- Nb$_4$Si [Cmcm]: r²SCAN D$_{calc}$ 7.59 g/cm^3, signed distance to the hull of all other phases (positive above) 120 meV per atom, atomisation energy per atom 6.35 eV per atom, DOS at the Fermi level 0.85 per eV per atom; vs experiment: Nb4Si (hexagonal): density = 8.01 g/cm³ (theoretical density)